Calculated properties

Crystal; Symmetry; Theory; Formation energy per atom [eV/atom]
TiHfSr2O6; Amm2; DFT-PBEsol; -3.4